First-principles data

Within r2SCAN+rVV10, the reaction SnH2* → Sn* + H2(g) (elimination from an adsorbed fragment; the group's H leaves with one of its own H atoms) bridging neighbouring atoms of two dimers in one row (Si and Si) on otherwise saturated H/Si(001)-(2×1) surface (2.36 nm² cell) (remark: its k-points omit Γ, so the gap may be too wide) is found to have a lowest unoccupied level of the slab (after the step, with any gaseous product gone, relative to vacuum) of -3.73 eV.
Within HSE06-D3(BJ)//r2SCAN+rVV10, the etch step (*O)3Si(CH3) + H2O(g) → (*O)3Si(OH) + CH4(g) (H2O replacing CH3) on α-cristobalite SiO2(101) with 4.9 single silanols per nm² (1.63 nm² cell) is found to have a lowest unoccupied level of the slab (after the step, with any gaseous product gone, relative to vacuum) of -1.44 eV.